Computed values

DFT-r2SCAN gives GdMg6O12Sr5 in P2_1/m a magnetic moment per atom of 0.00 μ_B/atom. DFT-r2SCAN predicts that Ni13Si3 in Im-3m has a current spin polarisation (positive for majority spin) of 33 %, a lowest Drude plasma frequency in any crystal direction of 3.34 eV, a largest principal value of the plasma frequency tensor of 3.34 eV, a ρλ of 12.6 10⁻¹⁶ Ω m², a best-axis resistivity scaling figure of merit ρ0 × λ of 12.6 10⁻¹⁶ Ω m² and a ρλ figure of merit along the least favorable axis of 12.6 10⁻¹⁶ Ω m².